Computed values

CoIr7 [Fm-3m] | SCAN (remark: doubtful: it includes the strain energy of another functional's geometry) | formation energy: 0.01 eV/atom
Sr2ZnMoO6 [I4/m] | HSE06 | formation energy: -2.38 eV/atom
tetragonal W2NiSi [P4/mmm, no. 123] | r2SCAN | formation energy: 0.09 eV/atom
Na2ThBrCl5 [Cm] | r2SCAN+D3(BJ) | formation energy: -2.31 eV/atom